HSE06 on r²SCAN geometries gives an O atom (bonded to 1 In and 3 Zn; 2.30 Å from the defect) at interstitial H (charge -1; as H on metal; nearest metals In at 1.8 Å, Zn at 1.9 Å, Zn at 2.1 Å, In at 2.9 Å and In at 2.9 Å) in amorphous InZnO_x (In/Zn = 1/2) (remark: such values missed their lab check; a learned potential made the glass; usually not the lowest form at this charge) a quadrupole coupling C_Q of ¹⁷O of -3.11 MHz.
r²SCAN on HSE06 geometries gives Os incorporated on the Ga sublattice in β-gallium sesquioxide (charge +2, spin 3/2, on the Ga site with 6 O at a mean 2.00 Å, about Cs symmetry, nucleus: O with 2 Ga at 1.90 to 2.06 Å and 1 Os at 1.92 Å, 1.92 Å from the atom with the most spin, mean of 2 alike) (remark: in a test radical the isotropic part was over 25% off the all-electron value) an isotropic ¹⁷O hyperfine coupling a of -9.62 MHz and an axial ¹⁷O hyperfine coupling b (A∥ = a + 2b) of -5.64 MHz.
LAK on r²SCAN geometries gives an H atom (neighbours In at 1.82 Å (which has 5 O), Zn at 2.10 Å (4 O); nearest O at 2.61 and 2.80 Å) at an O vacancy holding one H (charge -1; as H on metal; the missing O was bonded to 1 In and 3 Zn; nearest metals Zn at 2.2 Å, Zn at 2.2 Å, Zn at 2.2 Å, In at 2.3 Å and Zn at 2.7 Å) in amorphous InZnO_x (In/Zn = 1/1) (remark: such values missed their lab check, which had only other elements; a learned potential made the glass; it may ionize in a larger cell; metals trap two of the electrons, and in HSE06 such forms are almost never as stable as charge +1) a quadrupole coupling C_Q of ²H of 0.050 MHz and a field-gradient asymmetry η of 0.12.
r²SCAN ΔSCF gives B on Ga's site next to S on N's site in wurtzite GaN in P63mc (charge +1, atom: B with 3 N at 1.59 to 1.60 Å and 1 S at 2.08 Å, part of the defect) (remark: such values missed their lab check, which had only other elements) a core-level B 1s binding-energy shift (relative to B on Ga's site at charge 0) of 0.49 eV, an initial-state part of the B 1s shift (relative to B on Ga's site at charge 0) of 0.51 eV and a final-state (screening) part of the B 1s shift (relative to B on Ga's site at charge 0) of -0.02 eV.
hybrid DFT (HSE06) gives Hf in place of Al in the a-Al2O3 stack between Mo(110) electrodes, with an added 6.2 O/nm² (2.3 Å from the electrode's outer plane at interface 1, at a site bonded to 5 O, 8.9×10¹³ per cm²) (remark: one site in one model; only its sign was checked against measurements) a shift of the electron barrier (positive if the effective work function rises) of -0.08 eV.
rev-vdW-DF2//r²SCAN+rVV10 predicts that Pd(111) slab, initially bare, with F surface coverage of 22.9 atoms per square nanometre (0.79 nm² cell) (remark: a rebuilt layer, which a real surface needn't reach; r2SCAN+rVV10 missed its lab check on level shifts; r2SCAN+rVV10's magnetism here may be an artefact) has a work function of 6.33 eV and a change in work function from the unmodified surface of 0.83 eV.
r²SCAN+rVV10 predicts that layered perovskite Sr4Ti3O10 (Ruddlesden-Popper type) with Ca occupying 2 of the Sr sites in every 2 formula units (lowest arrangement found, stress-free, space group Pc, the ideal Ruddlesden-Popper cell's axes a ≤ b) (remark: not checked against measurements; the Ruddlesden-Popper cell can't hold tilts that may lower it; the cell is polar, so this may be a frozen ferroelectric's response; includes local shifts around the defects) has an ionic polarization from formal charges of 6.9 μC/cm².
DFT (r2SCAN) gives a Ga atom (bonded to 5 O; to 4 O without the defect; 2.55 Å from the defect) at interstitial H (charge +1; as a hydroxyl; nearest metals Zn at 2.4 Å, Zn at 2.5 Å, Ga at 2.6 Å, Zn at 2.7 Å and Ga at 3.0 Å) in amorphous Ga-Zn oxide (Ga:Zn = 2:1) (remark: such values missed their lab check; a learned potential made the glass; includes a lasting rearrangement of the glass) a quadrupole coupling C_Q of ⁷¹Ga of -15.9 MHz and a field-gradient asymmetry η of 0.62.